- AuAg intermetallic (Pmma), (0 0 1) surface, 10.0 Å film: DFT (r2SCAN) DOS within ~0.2 eV of E_F 0.263 states/eV per atom
- PtCu4 intermetallic, (001) surface slab, about 7 Å thick, with Fe for the outermost Cu: hybrid DFT (HSE06) DOS within ~0.2 eV of E_F 0.280 states/eV per atom, spin polarisation in the vicinity of the Fermi level -6.96 %, largest single-site spin moment (m_max) 3.420 Bohr magnetons
- WCo2Al intermetallic (P4/mmm), (1 1 0) surface, 7.6 Å film: DFT (r2SCAN) DOS within ~0.2 eV of E_F 0.851 states/eV per atom
- FeCoSn4 (I422), (100) surface, 6.3 Å film: hybrid DFT (HSE06) DOS within ~0.2 eV of E_F 0.339 states/eV per atom, spin polarisation in the vicinity of the Fermi level -18.74 %, largest single-site spin moment (m_max) 2.740 Bohr magnetons
- Mo3Cr4 intermetallic (I4/mmm): v2-sregTM DOS within ~0.2 eV of E_F 0.713 states/eV per atom
- Co2Cu5 intermetallic (C2/m), (1 0 0) surface, 12.3 Å film: hybrid DFT (HSE06) (remark: doubtful: the cells may be in different spin or electronic states, so their differences needn't come from the stated change) DOS within ~0.2 eV of E_F 0.257 states/eV per atom, spin polarisation in the vicinity of the Fermi level -14.59 %, largest single-site spin moment (m_max) 2.152 Bohr magnetons
- scandium chloride (ScCl) (R-3m): rev-vdW-DF2 DOS within ~0.2 eV of E_F 1.792 states/eV per atom, mean Fermi speed 0.931 10⁵ m/s
- TiWCu (P4/nmm), (100) surface, 7.8 Å film: DFT (r2SCAN) DOS within ~0.2 eV of E_F 0.911 states/eV per atom
- zirconium tantalum carbide (ZrTaC2) (Pmmn): mBEEF DOS within ~0.2 eV of E_F 0.264 states/eV per atom
- Hf2Pt3 (I4/mmm), (001) surface, 21.8 Å film: r²SCAN+D3(BJ) DOS within ~0.2 eV of E_F 0.610 states/eV per atom
- Sr2AgGe2 (C2/m), (010) surface, 9.3 Å film: hybrid DFT (HSE06) DOS within ~0.2 eV of E_F 0.432 states/eV per atom
- Zr2SbP (P63/mmc), (11-20) surface, 9.5 Å film: BEEF-vdW DOS within ~0.2 eV of E_F 0.471 states/eV per atom
- CaIr2RhAl4 intermetallic (R-3m), (10-10) surface, 6.1 Å film: DFT (PBEsol) DOS within ~0.2 eV of E_F 0.407 states/eV per atom
- La2Ni2Ga intermetallic (C2/c): DFT (PBEsol) DOS within ~0.2 eV of E_F 0.701 states/eV per atom
- CaMg5Ag2 intermetallic (Immm), (0 1 0) surface, 13.0 Å film: mBEEF DOS within ~0.2 eV of E_F 0.538 states/eV per atom
- Fe7Co intermetallic (P-6m2), (11-20) surface, 6.1 Å film: DFT (r2SCAN) (remark: doubtful: this method may have relaxed the cell to another structure than the given one) DOS within ~0.2 eV of E_F 0.561 states/eV per atom, spin polarisation in the vicinity of the Fermi level -49.73 %, largest single-site spin moment (m_max) 3.211 Bohr magnetons
- Sc3Se2S (Immm), (1 0 0) surface, 5.6 Å film: DFT (r2SCAN) DOS within ~0.2 eV of E_F 0.563 states/eV per atom
- Ag5Al intermetallic, (11-20) surface slab, about 9 Å thick ({110} on the underlying cubic axes): DFT (r2SCAN) DOS within ~0.2 eV of E_F 0.335 states/eV per atom
- SrNiSiN (P4/nmm), (1 0 0) surface, 7.5 Å film: DFT (LDA) DOS within ~0.2 eV of E_F 0.285 states/eV per atom
- TaNbNi2Al4 intermetallic (Cm), (0 1 0) surface, 7.5 Å film: r²SCAN+rVV10 DOS within ~0.2 eV of E_F 0.666 states/eV per atom
- Cu3Sn intermetallic (I4/mmm), (1 0 0) surface, 7.7 Å film: DFT (PBEsol) (remark: doubtful) DOS within ~0.2 eV of E_F 0.426 states/eV per atom
- V4NiGa (Cmmm), (100) surface, 9.8 Å film: r²SCAN+rVV10 DOS within ~0.2 eV of E_F 0.973 states/eV per atom
- Pd4Au4Ag intermetallic (I4/mmm), (1 0 0) surface, 16.9 Å film: rev-vdW-DF2 DOS within ~0.2 eV of E_F 0.774 states/eV per atom
- SrCaPtAl intermetallic (R3m), (11-20) surface, 12.9 Å film: DFT (PBEsol) DOS within ~0.2 eV of E_F 0.799 states/eV per atom